DFT results

Li4CuAgGe2 [I-42d]; r2SCAN+rVV10; formation enthalpy -0.32 eV/atom
Ba₂Cu₂S₃ [C2/m, no. 12], Mg at an interstitial site; the study of a defect (r2SCAN+rVV10, against HSE06's band edges); formation energy of the defect with the Fermi level at mid-gap, under growth conditions that favour it 2.83 eV; ΔEf of the interstitial (EF at mid-gap, μ of the pure element) 0.25 eV